Computed values

Q: What does r2SCAN + spin-orbit coupling + a Boltzmann size-effect model give for LuNi2Si2 [I4/mmm] (orientation-averaged, single crystal, diffuse surface scattering (p = 0)) (remark: not checked against measurements; its bulk resistivity comes from a calculation that missed its lab check)?
A: The thin-film resistivity at 295 K (5 nm thick) is 28.4 μΩ cm, the thin-film resistivity at 295 K (10 nm thick) is 23.1 μΩ cm, the thin-film resistivity at 295 K (20 nm thick) is 20.3 μΩ cm and the thin-film resistivity at 295 K (50 nm thick) is 18.8 μΩ cm.

Task: estimate the r2SCAN + spin-orbit coupling + a Boltzmann size-effect model result for breithauptite (NiSb) (orientation-averaged, single crystal, diffuse surface scattering (p = 0)) (remark: not checked against measurements; its bulk resistivity comes from a calculation that missed its lab check).
Answer: thin-film resistivity at 295 K (5 nm thick) 18.4 μΩ cm, thin-film resistivity at 295 K (10 nm thick) 13.7 μΩ cm, thin-film resistivity at 295 K (20 nm thick) 11.1 μΩ cm and thin-film resistivity at 295 K (50 nm thick) 9.59 μΩ cm

Task: estimate the r2SCAN + a Boltzmann size-effect model result for CrB-type NbB [Cmcm] ((101)-oriented single crystal, current direction [10-1], completely diffuse boundary scattering at the surfaces) (remark: not checked against measurements; its bulk resistivity comes from a calculation that missed its lab check).
Answer: thin-film resistivity at 295 K (5 nm thick) 22.7 μΩ cm, thin-film resistivity at 295 K (10 nm thick) 16.8 μΩ cm and thin-film resistivity at 295 K (20 nm thick) 13.6 μΩ cm

Task: estimate the RPBE + a Boltzmann size-effect model result for L10 CuAu [P4/mmm] ((001) top surface, current along [100], single crystal with fully diffuse surfaces) (remark: not checked against measurements; its bulk resistivity comes from a calculation that missed its lab check; the lattice has imaginary phonons at 295 K in one or more functionals).
Answer: thin-film resistivity at 295 K (5 nm thick) 10.4 μΩ cm, thin-film resistivity at 295 K (10 nm thick) 7.33 μΩ cm and thin-film resistivity at 295 K (20 nm thick) 5.48 μΩ cm

Task: estimate the r2SCAN + a Boltzmann size-effect model result for Nb2B3 [Cmcm] ((101) top surface, current in that plane and perpendicular to [10-1], single crystal with fully diffuse surfaces) (remark: not checked against measurements; its bulk resistivity comes from a calculation that missed its lab check).
Answer: thin-film resistivity at 295 K (5 nm thick) 31.2 μΩ cm, thin-film resistivity at 295 K (10 nm thick) 24.0 μΩ cm and thin-film resistivity at 295 K (20 nm thick) 20.2 μΩ cm

Task: estimate the RPBE + a Boltzmann size-effect model result for B2 NiAl (orientation-averaged, single crystal, diffuse surface scattering (p = 0)) (remark: not checked against measurements; its bulk resistivity comes from a calculation that missed its lab check).
Answer: thin-film resistivity at 295 K (5 nm thick) 13.8 μΩ cm, thin-film resistivity at 295 K (10 nm thick) 10.2 μΩ cm, thin-film resistivity at 295 K (20 nm thick) 8.20 μΩ cm and thin-film resistivity at 295 K (50 nm thick) 6.86 μΩ cm

Task: estimate the r2SCAN + a Boltzmann size-effect model result for Nb2AlC MAX phase [P63/mmc] ((11-20)-oriented single crystal, current direction [1-100], completely diffuse boundary scattering at the surfaces) (remark: not checked against measurements; its bulk resistivity comes from a calculation that missed its lab check).
Answer: thin-film resistivity at 295 K (5 nm thick) 23.9 μΩ cm, thin-film resistivity at 295 K (10 nm thick) 17.9 μΩ cm and thin-film resistivity at 295 K (20 nm thick) 14.7 μΩ cm

Q: What does PBEsol + a Boltzmann size-effect model give for hcp Ca [P63/mmc] (orientation-averaged, single crystal, diffuse surface scattering (p = 0))?
A: The thin-film resistivity at 295 K (5 nm thick) is 28.8 μΩ cm, the thin-film resistivity at 295 K (10 nm thick) is 19.6 μΩ cm, the thin-film resistivity at 295 K (20 nm thick) is 14.3 μΩ cm and the thin-film resistivity at 295 K (50 nm thick) is 10.8 μΩ cm.

Q: What does r2SCAN + a Boltzmann size-effect model give for NiSi [Pmmn] (top-surface normal (010), J in the surface plane, J ⊥ [100], single crystal, p = 0, b > a setting) (remark: not checked against measurements; its bulk resistivity comes from a calculation that missed its lab check)?
A: The thin-film resistivity at 295 K (5 nm thick) is 13.6 μΩ cm, the thin-film resistivity at 295 K (10 nm thick) is 10.5 μΩ cm and the thin-film resistivity at 295 K (20 nm thick) is 8.78 μΩ cm.

Q: What does r2SCAN + a Boltzmann size-effect model give for V3B4 [Immm] ((100) top surface, current along [010], single crystal with fully diffuse surfaces) (remark: not checked against measurements; its bulk resistivity comes from a calculation that missed its lab check)?
A: The thin-film resistivity at 295 K (5 nm thick) is 23.9 μΩ cm, the thin-film resistivity at 295 K (10 nm thick) is 17.6 μΩ cm and the thin-film resistivity at 295 K (20 nm thick) is 14.2 μΩ cm.

Q: What does r2SCAN + a Boltzmann size-effect model give for Heusler Ni2HfAl [Fm-3m] ((001) top surface, current in that plane and perpendicular to [110], single crystal with fully diffuse surfaces) (remark: not checked against measurements; its bulk resistivity comes from a calculation that missed its lab check)?
A: The thin-film resistivity at 295 K (5 nm thick) is 43.2 μΩ cm, the thin-film resistivity at 295 K (10 nm thick) is 40.9 μΩ cm and the thin-film resistivity at 295 K (20 nm thick) is 39.7 μΩ cm.

Q: What does r2SCAN + a Boltzmann size-effect model give for C15 MgCu2 ((111) single crystal, in-plane transport perpendicular to [10-1], fully diffuse surface scattering (p = 0)) (remark: not checked against measurements; its bulk resistivity comes from a calculation that missed its lab check)?
A: The thin-film resistivity at 295 K (5 nm thick) is 9.68 μΩ cm, the thin-film resistivity at 295 K (10 nm thick) is 7.33 μΩ cm and the thin-film resistivity at 295 K (20 nm thick) is 6.00 μΩ cm.

Q: What does r2SCAN + a Boltzmann size-effect model give for half-Heusler MgNiBi ((111) single crystal, in-plane transport perpendicular to [10-1], fully diffuse surface scattering (p = 0)) (remark: not checked against measurements; its bulk resistivity comes from a calculation that missed its lab check)?
A: The thin-film resistivity at 295 K (5 nm thick) is 22.1 μΩ cm, the thin-film resistivity at 295 K (10 nm thick) is 15.9 μΩ cm and the thin-film resistivity at 295 K (20 nm thick) is 12.7 μΩ cm.

Task: estimate the r2SCAN + a Boltzmann size-effect model result for CrB-type TaB ((010) single crystal, in-plane transport perpendicular to [001], fully diffuse surface scattering (p = 0)) (remark: not checked against measurements; its bulk resistivity comes from a calculation that missed its lab check).
Answer: thin-film resistivity at 295 K (5 nm thick) 32.2 μΩ cm, thin-film resistivity at 295 K (10 nm thick) 22.5 μΩ cm and thin-film resistivity at 295 K (20 nm thick) 17.1 μΩ cm

Task: estimate the r2SCAN + a Boltzmann size-effect model result for CaPt5 [P6/mmm] ((11-20)-oriented single crystal, current direction [0001], completely diffuse boundary scattering at the surfaces) (remark: not checked against measurements; its bulk resistivity comes from a calculation that missed its lab check).
Answer: thin-film resistivity at 295 K (5 nm thick) 17.4 μΩ cm, thin-film resistivity at 295 K (10 nm thick) 15.6 μΩ cm and thin-film resistivity at 295 K (20 nm thick) 14.5 μΩ cm

Q: What does RPBE + a Boltzmann size-effect model give for Au2TiAl [Fm-3m] (orientation-averaged, single crystal, diffuse surface scattering (p = 0)) (remark: not checked against measurements; its bulk resistivity comes from a calculation that missed its lab check; the lattice has imaginary phonons at 295 K in one or more functionals)?
A: The thin-film resistivity at 295 K (5 nm thick) is 64.0 μΩ cm, the thin-film resistivity at 295 K (10 nm thick) is 57.4 μΩ cm, the thin-film resistivity at 295 K (20 nm thick) is 54.3 μΩ cm and the thin-film resistivity at 295 K (50 nm thick) is 52.6 μΩ cm.